Task: estimate the HSE03 result for a freestanding sheet of trigonal Sn$_{3}$GeSe$_{8}$ (P$\bar{3}$m1, trigonal) (2 layers).
Answer: CBM depth below vacuum 5.50 eV

Q: What does DFT-PBE give for the monoclinic Mg$_{5}$Zn$_{2}$O$_{7}$(001) surface (C2/m, monoclinic) (13.2 Å film)?
A: The CBM depth below vacuum is 2.46 eV.

Q: What does HSE06@PBE give for a freestanding sheet of rhombohedral GaTe (gallium monotelluride) (R3m, rhombohedral) (2 layers) (remark: doubtful)?
A: The CBM depth below vacuum is 3.77 eV.

Q: What does revTPSS give for the orthorhombic ScGaN$_{2}$(010) surface (Pmmn, orthorhombic) (4.5 Å film)?
A: The CBM depth below vacuum is 2.14 eV.